1. Sn₆InCu₃Au₂ in P3̄m1, (101̄0) slab, 11.2 Å film: HSE density of states within about 0.2 eV of the Fermi level 0.322 states/eV per atom
2. FeSeO in P21/c, (010) surface, 10.3 Å film: r²SCAN density of states within about 0.2 eV of the Fermi level 0.513 states/eV per atom, spin polarisation near the Fermi level -21.85 %, largest spin moment on one atom 3.615 μB
3. ScPt3Al2 in P63/mmc, (10-10) surface, 3.7 Å film: GAM density of states within about 0.2 eV of the Fermi level 0.590 states/eV per atom
4. In₄IrCa in Pmma, (001) slab, 22.3 Å film: r²SCAN density of states within about 0.2 eV of the Fermi level 0.379 states/eV per atom